Computed values

clean (0001) surface of ruthenium, diethyl disulfide adsorbed, cell footprint 1.01 nm², gas pressure set to 10 Pa by transition-state theory on optB88-vdW//r²SCAN+rVV10 (remark: not checked against measurements) => common logarithm of the fraction of sites occupied by the intact molecule at equilibrium at 250 °C, disregarding reactions -5.3
amorphous HfO2 film surface with an areal OH density of 6.7/nm², H2O adsorbed on a full inhibitor layer of (diethylamino)trimethylsilane (bound by SiMe3(NEt2) + H* → SiC3H9* + C4H11N; 2.5 per nm²), cell footprint 1.19 nm², gas pressure set to 10 Pa by transition-state theory on optB88-vdW//r²SCAN+rVV10 (remark: r2SCAN+rVV10 missed its lab check on layers' densities and losses; one patch of a glass that a learned potential made) => common logarithm of the fraction of sites occupied by the intact molecule at equilibrium at 250 °C, disregarding reactions -4.3
β-Si3N4(0001) with 6.0 OH and 6.0 NH per nm², (1,3-cyclohexadiene)(p-cymene)ruthenium adsorbed, 1.50 nm² cell, gas at 10 Pa by transition-state theory on ωB97M-V//r²SCAN+rVV10 (remark: not checked against measurements; the slab has a lower form) => common logarithm of the fraction of sites occupied by the intact molecule at equilibrium at 250 °C, disregarding reactions -5.8
Si(100)-(2×1):H with one H per dimer atom, (cyclopentadienyl)trimethoxohafnium adsorbed, cell footprint 1.18 nm², gas pressure set to 10 Pa by transition-state theory on optB88-vdW//r²SCAN+rVV10 (remark: not checked against measurements) => common logarithm of the fraction of sites occupied by the intact molecule at equilibrium at 250 °C, disregarding reactions -9.3